Calculated properties

[r²SCAN+rVV10] TlF [P63/mmc]: ΔE (vs. Pbcm phase) = 131.6 meV/atom